Computed values

- intermetallic Ir2CuPtAl4 (C222): TPSS density of electronic states g(E) within roughly 0.2 eV on either side of the Fermi level 0.307 states/eV per atom